Computed values

gaseous [CdBr2]2 was studied in PBE0-D3(BJ), where its minimum Cd-Br distance from the central atom to a ligand equals 2.421 Å, its longest Cd–Br distance from central atom to ligand equals 2.617 Å, its q_IAO of the central Cd equals 1.30 e, its q_Bader(Cd), central atom equals 1.00 e and its interatomic distance between the two central atoms equals 3.603 Å.